First-principles data

Calculations on lithium perrhenate [No. 110] with PBEsol (remark: doubtful) yield a m_h* (harmonic average over directions) of 6.824 m_0.
Calculations on FGeH6N [No. 160] with r2SCAN+D3(BJ) (remark: doubtful) yield a m_h* (harmonic average over directions) of 2.150 m_0.
With PBEsol, we obtain for CdMgSe6Zn4 [No. 156] (-2.25% [1-100] uniaxial strain, lateral dimensions fixed) a m_h* (harmonic average over directions) of 0.355 m_0, an E_strained − E_unstrained of 3.931 meV atom⁻¹ and a uniaxial stress (tension positive) of -2.183 GPa.
Calculations on Ag2BaO3SeSi [No. 35] (biaxial ε_∥ = -1%, (100) plane) with r2SCAN (remark: doubtful) yield a m_h* (harmonic average over directions) of 1.402 m_0.
Calculations on carbon dioxide-III [No. 64] (external pressure of 0.5 GPa) with EV93 yield a m_h* (harmonic average over directions) of 3.129 m_0.
With r2SCAN, we obtain for brownmillerite dicalcium aluminate (remark: doubtful) a m_h* (harmonic average over directions) of 1.296 m_0.
With PBEsol, we obtain for BaFLiTe [No. 129] a m_h* (harmonic average over directions) of 0.628 m_0.
With optPBE-vdW, we obtain for BiVO4 [Cmcm] a m_h* (harmonic average over directions) of 1.783 m_0 and a median photon energy of the optical transitions of 5.679 eV.
With r2SCAN+rVV10, we obtain for FeNb2S6 [No. 8] (-1.6% [010] uniaxial strain) (remark: doubtful) a m_h* (harmonic average over directions) of 3.453 m_0.
Calculations on SnCdSeTe [P63mc] (on the lattice of SnZnSeTe) with r2SCAN+rVV10 yield a m_h* (harmonic average over directions) of 0.350 m_0.
With PBEsol+D3, we obtain for C16H22N2O4S [No. 1] (external pressure of 2 GPa) a m_h* (harmonic average over directions) of 1.108 m_0.
With BEEF-vdW, we obtain for MgPb3S4 [R-3m] a m_h* (harmonic average over directions) of 0.221 m_0.